| compound | system | method | remark | avg. phonon-defect scattering rate (ΔIFC only, f = 2 THz) [ns⁻¹] | avg. phonon-defect scattering rate (ΔIFC only, f = 3 THz) [ns⁻¹] | avg. phonon-defect scattering rate (ΔIFC only, f = 4 THz) [ns⁻¹] | avg. phonon-defect scattering rate (ΔIFC only, f = 6 THz) [ns⁻¹] | avg. phonon-defect scattering rate (ΔIFC only, f = 8 THz) [ns⁻¹] | avg. phonon-defect scattering rate (ΔIFC only, f = 12 THz) [ns⁻¹] |
|---|---|---|---|---|---|---|---|---|---|
| β-CSi | Na on the Si site, defect conc. 1E20/cm³, zero charge, 3 unpaired e⁻ | HSE06 (partly with r2SCAN force constants) + T-matrix and Boltzmann transport | the same calculation in r2SCAN missed its lab check; leaves out scattering by the defect's spin or reorientation; the change in the bonds probably reaches beyond the atoms calculated; from a small supercell, whose images affect the defect strongly | 0.59 | 4.3 | 44 | 100 | 120 | 120 |